Simulation summary

r2SCAN gives In2NiGd (Cmcm) a magnetic moment of 1.8 μB/atom.
r²SCAN+rVV10 predicts that RbCsO (Pmmn) has a magnetic moment of 0.0 μB/atom.
PBE gives Ti2CSe (P6_3/mmc) a magnetic moment of 0.0 μB/atom.
r2SCAN predicts that Na3Sr3VAs4 (P63mc) has a magnetic moment of 0.2 μB/atom.